DFT results

According to DFT-r2SCAN, Ti2NbAuC (P4/mmm, no. 123) has a distance between the nearest titanium and carbon atoms of 2.09 Å, a distance between the nearest niobium and carbon atoms of 2.13 Å and a distance between the nearest niobium and gold atoms of 2.96 Å.